Calculated properties

Task: estimate the ensemble Monte Carlo (on r²SCAN's valleys corrected by HSE06) result for OSn [Pmn2_1] (remark: with couplings borrowed from higher states).
Answer: drift velocity of electrons at 300 kV/cm 1.38 10⁷ cm/s